First-principles data

According to PBEsol at r2SCAN's lattice, the H–Mg complex (H_i–Mg_Al) in rhombohedral lanthanum aluminium oxide (R-3c) (charge -2, C1 symmetry) (remark: may depend on the cell's size and k-points) has a ⟨d(H–La)⟩ over 2 La neighbors of the defect H of 2.019 Å.